Simulation summary

With r²SCAN, we obtain for the Ge1 In1 N2 Zr4 (11-20) surface [P-6m2, hexagonal] (film 4.9 angstroms in thickness) a mean distance to the nearest neighbour of 2.321 Å, a distance between the film's outermost nuclei of 3.260 Å and a shortest distance between two atoms of 2.083 Å.

Calculations on In-site Zn in hafnium indium sulfide Hf6In2S [Fm-3m, cubic] (1/8 substitution) with HSE06 (remark: doubtful: it includes the strain energy of another functional's geometry) yield a substitution energy of 1.02 eV.

Calculations on Cd4 S1 Se4 Zn1 [R3m, rhombohedral] with Stillinger-Weber (force field) yield an elastic constant C44 of 27.95 GPa, a Poisson's ratio (Hill average) of 0.265, a longitudinal speed of sound in a polycrystal of 4.274 km/s, a transverse speed of sound in a polycrystal of 2.417 km/s and an elastic Debye temperature of 270.1 K.

Calculations on Ca1 Ge1 Pd2 Si1 [P4/nmm, tetragonal] with HSE06 yield a density of states within about 0.4 eV of the Fermi level of 0.375 states/eV per atom.

Calculations on Cd4 Se1 Te3 [Amm2, orthorhombic] with LDA yield a hole mass (harmonic mean over directions) of 0.134 m_e.

Calculations on a neutral C vacancy (next to 1 Mo, 2 Ti and 3 Zr) in Zr2TiMoC4 [C2/m] (32-atom cell) with r2SCAN+SOC yield a density of states within about 0.4 eV of the Fermi level of 0.291 states/eV per atom.

With HSE06, we obtain for the (110) surface of NaTaN2 [I-42d] (11.3 Å film) an ionization potential of 4.36 eV.

Calculations on bismuth antimonate [I41/a, tetragonal] with GGA-PBEsol yield an electron effective mass of 0.74 m_e.

With HSE06, we obtain for a 2D slab of Mo2 Se3 Te1 (remark: doubtful) an electron affinity of 3.95 eV.

Calculations on the Ba1 Cu2 Sb2 Se6 (010) surface [P-1, triclinic] (film 6.8 angstroms in thickness) with HISS yield a calculated smallest direct gap of 1.603 eV.

Calculations on Cl3 F1 K2 V1 [Immm, orthorhombic] with GGA-PBEsol (remark: not the ground state) yield an elastic Debye temperature of 278.4 K.

Calculations on P-site N in P2 S1 Sc6 Te3 [P-1, triclinic] (1/6 substitution) with LDA yield a density of states within about 0.4 eV of the Fermi level of 0.450 states/eV per atom.